{"compound": "Ca3Ga2N4", "space_group": "C2/c", "method": "an optimally tuned hybrid (PBE-based, with a spin-orbit correction)", "calculated direct–fundamental bandgap difference (optimally tuned hybrid functional) [eV]": 0.00}
{"compound": "Ba6ZrO8", "space_group": "Fm-3m", "method": "an optimally tuned hybrid (PBE-based, with a spin-orbit correction)", "calculated direct–fundamental bandgap difference (optimally tuned hybrid functional) [eV]": 0.00}
{"compound": "Ca3AlAs3", "space_group": "Pnma", "method": "an optimally tuned hybrid (PBE-based, with a spin-orbit correction)", "calculated direct–fundamental bandgap difference (optimally tuned hybrid functional) [eV]": 0.00}
{"compound": "LuZnGaO4", "space_group": "R3m", "method": "an optimally tuned hybrid (PBE-based, with a spin-orbit correction)", "calculated direct–fundamental bandgap difference (optimally tuned hybrid functional) [eV]": 0.05}
{"compound": "ZnBeTe2", "space_group": "I-42d", "method": "an optimally tuned hybrid (PBE-based, with a spin-orbit correction)", "calculated direct–fundamental bandgap difference (optimally tuned hybrid functional) [eV]": 0.02}
{"compound": "K2NaAlAs2", "space_group": "Ibam", "method": "an optimally tuned hybrid (PBE-based, with a spin-orbit correction)", "calculated direct–fundamental bandgap difference (optimally tuned hybrid functional) [eV]": 0.13}
{"compound": "BaZrN2", "space_group": "P4/nmm", "method": "an optimally tuned hybrid (PBE-based, with a spin-orbit correction)", "calculated direct–fundamental bandgap difference (optimally tuned hybrid functional) [eV]": 0.00}
{"compound": "Cu2MgSiTeSe3", "space_group": "Cm", "method": "an optimally tuned hybrid (PBE-based, with a spin-orbit correction)", "calculated direct–fundamental bandgap difference (optimally tuned hybrid functional) [eV]": 0.00}
{"compound": "Sr3Sc4O9", "space_group": "R32", "method": "an optimally tuned hybrid (PBE-based, with a spin-orbit correction)", "calculated direct–fundamental bandgap difference (optimally tuned hybrid functional) [eV]": 0.04}
{"compound": "CaScO(BO3)", "space_group": "Pnma", "method": "an optimally tuned hybrid (PBE-based)", "calculated direct–fundamental bandgap difference (optimally tuned hybrid functional) [eV]": 0.00, "optimally tuned short-range exact-exchange fraction [%]": 27.5, "Wannier spread Ω of the orbital used for tuning [Å²]": 1.10}
{"compound": "Cu2MgSiTe3S", "space_group": "Cm", "method": "an optimally tuned hybrid (PBE-based, with a spin-orbit correction)", "calculated direct–fundamental bandgap difference (optimally tuned hybrid functional) [eV]": 0.05}
{"compound": "CsErO2", "space_group": "P63/mmc", "method": "an optimally tuned hybrid (PBE-based)", "remark": "4f levels left out", "calculated direct–fundamental bandgap difference (optimally tuned hybrid functional) [eV]": 0.32, "optimally tuned short-range exact-exchange fraction [%]": 25.6, "Wannier spread Ω of the orbital used for tuning [Å²]": 1.61}
{"compound": "Cu2MgSiSe4", "space_group": "Pmn21", "method": "an optimally tuned hybrid (PBE-based, with a spin-orbit correction)", "calculated direct–fundamental bandgap difference (optimally tuned hybrid functional) [eV]": 0.00}
{"compound": "CuAlTeSe", "space_group": "Cc", "method": "an optimally tuned hybrid (PBE-based, with a spin-orbit correction)", "calculated direct–fundamental bandgap difference (optimally tuned hybrid functional) [eV]": 0.00}
{"compound": "ordered Mg0.5Hg0.25Cd0.25Se", "space_group": "I-42m", "method": "an optimally tuned hybrid (PBE-based, with a spin-orbit correction)", "calculated direct–fundamental bandgap difference (optimally tuned hybrid functional) [eV]": 0.00}
{"compound": "ZnIn2SnP4", "space_group": "I-42m", "method": "an optimally tuned hybrid (PBE-based, with a spin-orbit correction)", "calculated direct–fundamental bandgap difference (optimally tuned hybrid functional) [eV]": 0.00}
{"compound": "Sr(SH)Br", "space_group": "P63mc", "method": "an optimally tuned hybrid (PBE-based, with a spin-orbit correction)", "calculated direct–fundamental bandgap difference (optimally tuned hybrid functional) [eV]": 0.00}
{"compound": "Y2BeO4", "space_group": "Pnma", "method": "an optimally tuned hybrid (PBE-based, with a spin-orbit correction)", "calculated direct–fundamental bandgap difference (optimally tuned hybrid functional) [eV]": 0.00}
{"compound": "Nd3AgGeSe7", "space_group": "P6_3", "method": "an optimally tuned hybrid (PBE-based)", "remark": "4f levels left out", "calculated direct–fundamental bandgap difference (optimally tuned hybrid functional) [eV]": 0.02, "optimally tuned short-range exact-exchange fraction [%]": 29.6, "Wannier spread Ω of the orbital used for tuning [Å²]": 2.90}
{"compound": "CuHg2AlS4", "space_group": "I-4", "method": "an optimally tuned hybrid (PBE-based, with a spin-orbit correction)", "calculated direct–fundamental bandgap difference (optimally tuned hybrid functional) [eV]": 0.00}
{"compound": "MgAl2O4", "space_group": "R3m", "method": "an optimally tuned hybrid (PBE-based)", "calculated direct–fundamental bandgap difference (optimally tuned hybrid functional) [eV]": 0.00, "optimally tuned short-range exact-exchange fraction [%]": 36.2, "Wannier spread Ω of the orbital used for tuning [Å²]": 0.81}
{"compound": "Li3CuV4O12", "space_group": "C2", "method": "an optimally tuned hybrid (PBE-based, with a spin-orbit correction)", "calculated direct–fundamental bandgap difference (optimally tuned hybrid functional) [eV]": 0.05}
{"compound": "Ge(OH)Cl", "space_group": "C2/m", "method": "an optimally tuned hybrid (PBE-based, with a spin-orbit correction)", "calculated direct–fundamental bandgap difference (optimally tuned hybrid functional) [eV]": 0.02}
{"compound": "rhombohedral perovskite BiAlO3", "method": "an optimally tuned hybrid (PBE-based, with a spin-orbit correction)", "calculated direct–fundamental bandgap difference (optimally tuned hybrid functional) [eV]": 0.02}